r2SCAN+U and HSE06 gives Y₃CrO₆ (space group R3̄, #148) a static dielectric constant of 11.7.